crystal; symmetry; method; cell volume per atom [A^3/atom]
Rb2O9; C2; r²SCAN; 17.8
manganese trihydroxide (Mn(OH)3); P1, #1; r2SCAN+rVV10; 8.1